Computed values

- beta-berlinite (AlPO4), (0001) in-plane biaxial strain of -1%: PBEsol conduction-band effective mass 0.54 m0
- ferroelectric LiTaO3 (R3c), +2.25% shear strain between [0001] and [11-20]: HSE06 conduction-band effective mass 0.87 m0
- Rb2BaZn2S4 (P1): PBEsol conduction-band effective mass 0.30 m0
- Cd3PbS4 (Pm), (001) in-plane biaxial strain of +2.25%, no out-of-plane cell relaxation: PBEsol conduction-band effective mass 0.27 m0
- C8H2Cl4O4 (C2/m), at 3 GPa: r2SCAN+rVV10 (remark: doubtful) conduction-band effective mass 2.00 m0
- Al3N2As (R32): rVV10 conduction-band effective mass 0.26 m0
- Cs2RbKCd4P4 (C2/m), +1% biaxial strain in the (010) plane: r2SCAN conduction-band effective mass 0.08 m0
- B2Al3As4Sb (Imm2): LAK (remark: doubtful) conduction-band effective mass 0.21 m0
- MgCd3SeTe3 (Amm2): WC conduction-band effective mass 0.08 m0
- MgHgGe2P4 (I-4): MS-PBEl conduction-band effective mass 0.12 m0
- Bi3AgS5 (C2/m): r2SCAN conduction-band effective mass 0.32 m0
- C14H12N2S4 (P-1): HSE06+D3(BJ) (remark: doubtful) conduction-band effective mass 2.16 m0
- PbAgSeF (P4/nmm): vdW-DF3-opt1 (remark: doubtful) conduction-band effective mass 0.33 m0
- InTlF6 (R-3): PBEsol conduction-band effective mass 0.52 m0
- LaYAl2O6 (Imm2), at 12 GPa: PBEsol conduction-band effective mass 0.72 m0
- Mg2SiO4 (P-3m1), (0001) in-plane biaxial strain of -0.8%: HSE06 conduction-band effective mass 0.41 m0
- ordered In0.125Ga0.375Al0.5N (P3m1), +2.25% uniaxial deformation along [0001], cell otherwise fixed: HSE06 conduction-band effective mass 0.34 m0
- ordered SnMgS0.5Se1.5 (P3m1), in the Pb2Mg2SSe3 lattice: PBEsol conduction-band effective mass 0.41 m0
- Na2AgRhCl6 (Fm-3m): r2SCAN conduction-band effective mass 0.46 m0
- ordered In0.25Al0.75P0.5Sb0.25As0.25 (Cm), (100) in-plane biaxial strain of +1%: r2SCAN conduction-band effective mass 0.17 m0
- ordered W0.5Mo0.5S0.25Se1.75 (P3m1), (0001) in-plane biaxial strain of +1.5%, no out-of-plane cell relaxation: rev-vdW-DF2 conduction-band effective mass 0.69 m0
- ordered Ba1.5Sr0.5GeO4 (Amm2): mBJ conduction-band effective mass 0.51 m0
- AlYCl6 (C2), (001) in-plane biaxial strain of +2%: rev-vdW-DF2 (remark: doubtful: two programs disagree under rev-vdW-DF2) conduction-band effective mass 1.16 m0
- Mn2HfBa3O9 (P-3m1), [0001], [11-20] shear strain component = +4.5%: PBEsol (remark: doubtful) conduction-band effective mass 0.60 m0
- Xe (Fm-3m): HSE06+D3 conduction-band effective mass 0.45 m0
- NbZnAgO4 (I-4), (001) in-plane biaxial strain of -0.75%: PBEsol conduction-band effective mass 0.61 m0
- C16H10ZnN4O2 (P-1), external pressure of 2 GPa: rVV10 (remark: doubtful) conduction-band effective mass 4.83 m0
- Sn2MgCaP4 (I-4): LDA conduction-band effective mass 0.15 m0
- TaCsSb2O8 (C2/m): PBEsol conduction-band effective mass 0.88 m0
- SnGeSi6 (I-4), +2.4% biaxial strain in the (100) plane, other dimensions held: HSE06 conduction-band effective mass 0.26 m0
- C36H30Te6 (P-1): LDA (remark: doubtful) conduction-band effective mass 2.86 m0
- PbZrS3 (Pm-3m): r2SCAN (remark: doubtful) conduction-band effective mass 0.29 m0